First-principles data

AlInSb2 (P3m1), -1% uniaxial strain along [11-20] by PBEsol (remark: without LO-TO splitting) -> maximum zone-center phonon frequency (no LO-TO splitting) 306 1/cm
TiSi4C5 (I-4m2) by PET-OMat-S (machine-learned potential) (remark: without LO-TO splitting) -> maximum zone-center phonon frequency (no LO-TO splitting) 865 1/cm
PdAs2O6 (P-31m) by PET-OMat-S (machine-learned potential) (remark: without LO-TO splitting) -> maximum zone-center phonon frequency (no LO-TO splitting) 678 1/cm
SnGeSiO6 (P2) by rigid-ion Morse (force field) (remark: without LO-TO splitting) -> maximum zone-center phonon frequency (no LO-TO splitting) 1050 1/cm